DFT results

With r²SCAN, we obtain for La$_{2}$O$_{3}$ in P$\bar{3}$m1 (A-type structure, in shear on (11-20) along [0001], other stresses relaxed) (remark: the indices depend on the axes' setting, which may be turned 180° about c from the usual one) a separation of the lanthanum–oxygen neighbours most extended by the load when sheared to 0% strain of 2.726 Å, a separation of the lanthanum–oxygen neighbours most extended by the load when sheared to 1.4% strain of 2.764 Å, a separation of the lanthanum–oxygen neighbours most extended by the load when sheared to 3.5% strain of 2.823 Å, a separation of the lanthanum–oxygen neighbours most extended by the load when sheared to 7% strain of 2.931 Å, a separation of the lanthanum–oxygen neighbours most extended by the load when sheared to 10.5% strain of 3.054 Å and a separation of the lanthanum–oxygen neighbours most extended by the load when sheared to 14% strain of 3.189 Å.